First-principles data

crystal & symmetry & functional & magnetization M [Bohr magnetons per atom] \\
\hline
Co2 Ni4 Pd1 Pt1 & #115 & optPBE-vdW & 0.84 \\
Er1 Pt3 & #221 & GGA-PBEsol & 0.75 \\